Simulation summary

According to harmonic transition-state theory on r²SCAN+rVV10//rev-vdW-DF2, Al(CH₃)₃F* + TiF₃* -> Al(CH₃)₂F* + Ti(CH₃)F₃* on Al-terminated Al₃Ti (110) (remark: the same calculation in rev-vdW-DF2 missed its lab check on barriers; may include the slab's own magnetism) has a log10 of the forward rate constant in s⁻¹ (200 °C, per site at unit coverages) of 9.7, a log10 of the forward rate constant in s⁻¹ (300 °C, per site at unit coverages) of 10.2 and a log10 of the forward rate constant in s⁻¹ (400 °C, per site at unit coverages) of 10.5.

At the transition-state theory on rev-vdW-DF2//r²SCAN+rVV10 level, the reaction O-H* + Si2H6 → O-SiH2(SiH3)* + H2 on amorphous SiO₂ with a methylated surface, used as a model of SiOCH, having 2.8 Si-CH₃ and 1.4 OH per square nanometer (1.45 nm² surface unit cell, gas-phase pressure of 10 Pa) (remark: not checked against measurements; one patch of a glass that a learned potential made; the slab may have a lower form) shows a log10 of the rate constant of desorption of the gaseous product in s⁻¹ (250 °C) of 12.8.

At the r²SCAN-D4//ωB97X-D3(BJ) level, the gas-phase dissociative electron attachment e⁻ + PMe2(NHMe) → PMe2 + NHMe⁻ (remark: not checked against measurements) shows a thermochemical threshold energy at 0 K of 2.63 eV.

According to HSE06 on r²SCAN geometries, an O atom (bonded to 4 In; 3.91 Å from the defect) at an O vacancy (charge 0; the missing O was bonded to 1 In and 2 Ga; nearest metals Ga at 1.4 Å, In at 1.9 Å, Ga at 2.0 Å, In at 3.5 Å and In at 3.6 Å) in In-Ga-Zn oxide (amorphous, 4:1:1 metal atomic ratio) (remark: such values missed their lab check; a learned potential made the glass) has a quadrupole coupling C_Q of ¹⁷O of -1.85 MHz.

According to rev-vdW-DF2, the reaction Al(dmap)(CH3)2* → Al(dmap)(CH3)* + CH3* on Al-terminated θ-CuAl2(001) (dmap: 1-dimethylamino-2-propoxide) (remark: this method missed its lab check) has an activation barrier from the adsorbed reactant of 0.33 eV and an energy of the transition state relative to the gas-phase reactant of -1.32 eV.

At the ωB97M-V//ωB97X-D3(BJ) level, the gas-phase dissociative ionization e⁻ + Ru(allyl)Br → RuBr + allyl⁺ + 2 e⁻ (remark: not checked against measurements; unsure, as CCSD(T) disagrees) shows a thermochemical threshold energy at 0 K of 10.89 eV.

According to rev-vdW-DF2, atomic Co adsorbed on Si-terminated CoSi2(111) has a shortest bond from adsorbate Co to surface Si of 2.18 Å and a shortest bond from adsorbate Co to surface Co of 2.51 Å.

At the LAK on r²SCAN geometries level, an O atom (neighbours Ga at 1.82 Å (which has 3 O), Zn at 2.01 Å (4 O), In at 2.06 Å (6 O); 2.92 Å from the defect) at an O vacancy (charge +1; the missing O was bonded to 1 Ga and 2 Zn; nearest metals Ga at 1.8 Å, Zn at 2.0 Å, Zn at 2.2 Å, Zn at 3.0 Å and Ga at 3.6 Å) in amorphous InGaZnO4 of low density (5.24 g/cm³) (remark: not checked against measurements; a learned potential made the glass; this form is never the stable one in HSE06) shows an isotropic ¹⁷O hyperfine coupling of -59.6 MHz, a principal ¹⁷O hyperfine value (smallest in size) of -41.2 MHz, a principal ¹⁷O hyperfine value (middle in size) of -42.0 MHz and a principal ¹⁷O hyperfine value (largest in size) of -95.5 MHz.

At the transition-state theory on r²SCAN+rVV10 level, the reaction O-H* + HfCp(NMe2)3 → O-Hf(C5H5)(NMe2)2* + HNMe2 (HfCp(NMe2)3 = (cyclopentadienyl)tris(dimethylamido)hafnium) at a full inhibitor layer of butylamine (bound by BuNH2 + OH* → C4H10N* + H2O; 4.2 per nm²), less one molecule per cell, on amorphous HfO₂ with 6.7 OH/nm² (1.19 nm² surface unit cell, gas-phase pressure of 10 Pa) (remark: not checked against measurements; a surface atom is drawn up, over an unknown barrier; from a constrained structure, not a true saddle; one patch of a glass that a learned potential made; the top may be a constrained point on the way into the layer; with estimated vibrations) shows a log10 of the prefactor of the reaction from the adsorbed state in s⁻¹ (250 °C) of 8.1 and a log10 of the rate constant of the reaction from the adsorbed state in s⁻¹ (250 °C) of -5.8.

According to PBEsol + harmonic transition-state theory on rescaled r²SCAN geometries and vibrations, diffusion of interstitial B in CoAl (Pm-3m) (remark: not checked against measurements; run without spin, though r2SCAN would give the crystal moments; most of the impurity would be trapped at vacancies, so a measured diffusivity would be lower) has a log10 of the diffusivity in m²/s (100 °C) of -14.5, a log10 of the diffusivity in m²/s (400 °C) of -10.9, a log10 of the diffusivity in m²/s (800 °C) of -9.2, an activation energy of diffusion (Arrhenius slope at 400 °C) of 0.60 eV and a log10 of the diffusion prefactor D0 in m²/s (400 °C) of -6.3.

At the ωB97M-V/SMD//B3LYP-D4 level, Si–N bond cleavage in Si(NHSiH₃)₂(NH₂)-NHSiH₃ (silicon nitride cluster model) via acid hydrolysis with aqueous H₃O⁺ (with 3 extra explicit water molecules and 1 M etchant, via an associative route) (remark: this method missed its lab check; ωB97M-V's Si-N barriers are far below those from measured etch rates) shows a Gibbs energy barrier at 25 °C (largest rise from the reactants or any minimum reached first) of 32.9 kJ/mol, a log10 of the Eyring rate per bond in s⁻¹ (25 °C, 1 mol/L of etchant) of 7.0 and a log10 of the second-order Eyring rate constant per bond in L mol⁻¹ s⁻¹ (25 °C, dilute limit) of 9.6.

According to RPBE-D3//r²SCAN+rVV10, HNMe2 adsorbed on bare β-Si3N4(0001) (molecular adsorbate, areal density 0.67 nm⁻²) (remark: not checked against measurements; the surface is metastable, as it has a lower form) has an adsorption energy (negative if bound) of -2.64 eV.